Simulation summary

* orthorhombic lithium ozonide (No. 36): r²SCAN energy of formation -0.66 eV per atom
* tetragonal CdBa4S5 (No. 87): HSE06 calculated least direct gap 3.01 eV
* hexagonal Ir3Tc3TiB3 (No. 186): r²SCAN energy of formation -0.45 eV per atom
* cubic TaIn3S4 (No. 217): PBE density 4.73 g/cm³, energy above competing phases 124 meV/atom, cohesive energy 4.00 eV/atom
* Na2BaBi2O5 (P1): HSE06 calculated band gap 3.40 eV
* Li2LaPd2As2 (R-3m): r²SCAN energy of formation -1.02 eV per atom
* cubic CdLi2Ge (No. 225): r²SCAN volume 16.2 Å³ per atom
* Y3BiSe2S4 (P21/m): r²SCAN+D4 energy of formation -1.83 eV per atom
* Ti2VC3 (Immm): r²SCAN net moment 0.00 μB per atom
* tetragonal WHfN (No. 129): r²SCAN volume 13.2 Å³ per atom
* monoclinic VNbLaBaO6 (No. 12): r²SCAN calculated band gap 0.56 eV
* LiBa2NiO4 (I-4): r²SCAN+U net moment 0.38 μB per atom
* (NS2F4)(BrF2) (P1): rev-vdW-DF2 volume 18.3 Å³ per atom
* orthorhombic lead nickelate (No. 62): r²SCAN+rVV10 largest atomic moment 1.53 μB, magnetisation 0.00 T, size of the spin polarisation at Fermi level 0.0 %, lead of parallel spins over the best other order -90 meV per magnetic atom
* monoclinic Na2OHI (No. 11): PBE calculated least direct gap 3.02 eV
* Fe2TaGa (Fm-3m): PBE net moment 0.00 μB per atom
* monoclinic Ca3Ge2P4 (No. 14): r²SCAN energy of formation -0.94 eV per atom
* thallium indium disulfide-II: r²SCAN+rVV10 density 6.69 g/cm³, energy above competing phases -41 meV/atom, cohesive energy 3.50 eV/atom
* orthorhombic MnK2O2 (No. 71): HSE06 calculated band gap 3.00 eV
* hexagonal ScCsO2 (No. 186): PBE net moment 0.00 μB per atom
* Dy4Tl3 (R-3): PBE (remark: 4f moments left out) net moment 0.00 μB per atom
* rhombohedral tungsten trifluoride (No. 167): r²SCAN net moment 0.00 μB per atom
* hexagonal U5Si3O (No. 193): r²SCAN net moment 0.26 μB per atom
* hexagonal SnPdY (No. 189): r²SCAN volume 21.7 Å³ per atom